At the transition-state theory on rev-vdW-DF2//r2SCAN+rVV10 level, WF6 adsorbed on a full inhibitor layer of bis(dimethylamino)dimethylsilane (bound by SiMe2(NMe2)2 → SiC4H12N* + C2H6N*; 1.3 per nm²), less one molecule per cell, on bare tungsten(110) (A = 1.48 nm², P = 10 Pa) (remark: not checked against measurements; with estimated vibrations) shows a log10 of the fractional coverage of physisorbed or chemisorbed intact molecules in equilibrium with the gas at 400 °C, not counting reactions of 0.0.